| crystal | space group | functional | result |
|---|---|---|---|
| vanadium molybdenum silicide V₅MoSi₂ | P4₂/mcm | PBE | mass per unit volume 6.35 g cm⁻³; energy relative to competing phases 16 meV per atom; crystal binding energy relative to isolated atoms 5.75 eV atom⁻¹; total density of states (TDOS) at EF 1.25 per eV per atom |
| niobium cobalt boride NbCo₃B₂ | P6/mmm | PBE | mass per unit volume 8.13 g cm⁻³; crystal binding energy relative to isolated atoms 6.18 eV atom⁻¹; total density of states (TDOS) at EF 0.49 per eV per atom |